According to r2SCAN+rVV10, the reaction Ru(C5H5)* + H2 → RuH* + CpH on methylated amorphous SiO2 (a model of SiOCH), with 2.8 Si-CH3 and 1.4 OH per nm², carrying the product of O-H* + RuCp2 → O-Ru(C5H5)* + CpH (A = 1.45 nm² per cell) (remark: its electronic state is in doubt; one patch of a glass that a learned potential made; the slab may have a lower form) has a dTS(H–C) of the bond formed in the reaction of 1.10 Å, a dTS(Ru–H) of the bond formed in the reaction of 1.58 Å, a transition-state distance of the cleaved H-H bond of 3.00 Å, a Ru-C interatomic distance at the TS geometry (min. of 5 bonds broken in the reaction) of 2.07 Å, a longest ruthenium–carbon distance in the transition state among the 5 such bonds broken in the reaction of 2.45 Å and a TS imaginary frequency (lower bound) of 151 cm-1.

According to r2SCAN+rVV10//rev-vdW-DF2, cleavage of hydrogen from surface-bound CH3CH(CH3)NH, with CH3CH(CH3)N and H both staying adsorbed, on CoSi2(111) terminated by silicon (remark: the same calculation in rev-vdW-DF2 missed its lab check) has an activation energy from the adsorbed reactant of 1.59 eV.

According to r2SCAN+rVV10, 2D SnSe (monolayer, SnS prototype) (armchair strain: -2%, zigzag axis: fixed, ions relaxed, initial structure: polar) (remark: not checked against measurements) has a valence band maximum relative to the vacuum above (at 0.78 of the way from Γ to X) of -4.549 eV and a CBM energy at 0.80 of the distance from Γ to Y, referenced to the top-surface vacuum level of -3.221 eV.

According to r2SCAN+rVV10, an F atom (bonded to H, and to Mo of the surface; donating an H bond to O) of intact adsorbed HF on Mo(110) with half a monolayer of O adsorbed at three-fold hollows in a (2×1) pattern (coverage 0.89 × 10¹⁴ cm⁻²) (remark: at best metastable, as a reacted form is lower) has a length of the F–H bond of 0.98 Å, a F(adsorbate)-Mo(surface) bond distance of 2.39 Å, a hydrogen-bond distance from the donated H to the O acceptor of 1.53 Å and a perpendicular height above the outermost heavy atom of the adsorbate-free substrate of 1.2 Å.

At the r2SCAN with HSE06 band edges level, the Ti(i) defect in monoclinic zirconium dioxide (remark: a lower state may be missing; an unsure finite-size correction) shows a ZPL of the conduction-band-to-defect transition (initial charge state +4) of 2.71 eV, a Franck–Condon relaxation energy on electron trapping by the +4 charge state of 1.01 eV, a mean energy of the phonons coupled to electron capture by a center of charge +4 of 65 meV, a lower bound on the Huang–Rhys factor S for electron capture in charge state +4 of 15.4, a classical barrier height Eb for radiationless electron capture at defect charge +4 of 0.72 eV and a full width at half maximum of the emission band at 300 K for electron capture at charge +4 of 0.65 eV.

According to HSE06, Ge on Ga's site next to a vacancy of Ga in beta-Ga2O3 [C2/m] (charge 0, spin 1, on the Ga site with 4 O at a mean 1.84 Å and the Ga site with 4 O at a mean 1.84 Å, about C2h symmetry, nucleus: O with 4 Ga at 1.88 to 2.10 Å, 2.74 Å from the atom with the most spin, mean of 4 alike) has a ¹⁷O A_iso of -2.17 MHz, an anisotropic ¹⁷O hyperfine coupling constant b (A∥ = a + 2b) of -2.35 MHz, a ¹⁷O quadrupole coupling constant of -2.32 MHz, an asymmetry parameter η of 0.39, a net spin within the atom's Voronoi cell of 0.024 electrons and an atomic s spin population ρs (PAW sphere) of 0.001 electrons.

At the transition-state theory with Eckart tunneling on r2SCAN-D4//ωB97X-D3(BJ) level, the formation of SnCl3 and HCl from SnCl4 and a free H atom via gas-phase abstraction shows a log10 k at 100 °C (high-pressure limit, k in cm³ molecule⁻¹ s⁻¹) of -10.0, a log10 k at 200 °C (high-pressure limit, k in cm³ molecule⁻¹ s⁻¹) of -10.0, a log10 k at 300 °C (high-pressure limit, k in cm³ molecule⁻¹ s⁻¹) of -9.9 and a log10 k at 400 °C (high-pressure limit, k in cm³ molecule⁻¹ s⁻¹) of -9.9.

According to RPBE//rev-vdW-DF2, the reaction Ti(N(CH3)2)(NH2)(Cp)* + H* → Ti(NH2)(Cp)* + HN(CH3)2* on N/Ti-terminated TiN(100) (remark: this method puts whole depositions too far uphill) has a ΔE_rxn (species adsorbed separately) of 0.04 eV.